Calculated properties

single oxygen vacancy near the interface between (100)-oriented orthorhombic Hf$_{0.5}$Zr$_{0.5}$O$_{2}$ and the amorphous SiO$_{2}$ beneath it, 0.3 Å into the orthorhombic Hf0.5Zr0.5O2 from interface 1, at a site bonded to 1 Hf + 1 Si + 1 Zr
functional: TASK
remark: one site in one model; the same calculation in HSE06 missed its lab check
trap energy above the o-Hf$_{0.5}$Zr$_{0.5}$O$_{2}$ valence band maximum, +2/0 transition: 3.46 eV
trap energy above the o-Hf$_{0.5}$Zr$_{0.5}$O$_{2}$ valence band maximum, 0/-1 transition: 4.62 eV
trap energy above the o-Hf$_{0.5}$Zr$_{0.5}$O$_{2}$ valence band maximum, -1/-2 transition: 4.49 eV